Simulation summary

When the V_Au–S complex in cubic purple gold (AuAl$_2$) in Fm-3m, No. 225 is calculated with RPBE on rescaled r2SCAN geometries (remark: not checked against measurements; the lowest interstitial has a host atom off its site, which may take a high barrier to reach; in the undisturbed crystal it would dissolve less, bind to vacancies more strongly and perhaps move faster), the log₁₀ c$_v$ for 50% S trapping at 100 °C (c$_v$ in vacancies per host atom) is -38.2, the log₁₀ c$_v$ for 50% S trapping at 400 °C (c$_v$ in vacancies per host atom) is -21.5 and the log₁₀ c$_v$ for 50% S trapping at 800 °C (c$_v$ in vacancies per host atom) is -13.7.
When the V_Ti–S complex in orthorhombic titanium disilicide (TiSi$_2$) in Fddd, No. 70 is calculated with PBEsol on rescaled r2SCAN geometries (remark: not checked against measurements; the lowest interstitial has a host atom off its site, which may take a high barrier to reach), the log₁₀ c$_v$ for 50% S trapping at 400 °C (c$_v$ in vacancies per host atom) is -20.4 and the log₁₀ c$_v$ for 50% S trapping at 800 °C (c$_v$ in vacancies per host atom) is -12.8.
We ran RPBE on rescaled r2SCAN geometries on S trapped at a vacancy of Al in RhAl in Pm-3m (remark: not checked against measurements; the small cell strains the interstitial, raising its energy) and found that its log₁₀ c$_v$ for 50% S trapping at 100 °C (c$_v$ in vacancies per host atom) is -43.2, its log₁₀ c$_v$ for 50% S trapping at 400 °C (c$_v$ in vacancies per host atom) is -24.3 and its log₁₀ c$_v$ for 50% S trapping at 800 °C (c$_v$ in vacancies per host atom) is -15.6.
We ran PBEsol on rescaled r2SCAN geometries on the V_N–S complex in hexagonal tantalum mononitride (TaN) in P-62m, No. 189 (remark: not checked against measurements; the small cell strains the interstitial, raising its energy) and found that its log₁₀ c$_v$ for 50% S trapping at 100 °C (c$_v$ in vacancies per host atom) is -51.2, its log₁₀ c$_v$ for 50% S trapping at 400 °C (c$_v$ in vacancies per host atom) is -28.2 and its log₁₀ c$_v$ for 50% S trapping at 800 °C (c$_v$ in vacancies per host atom) is -17.5.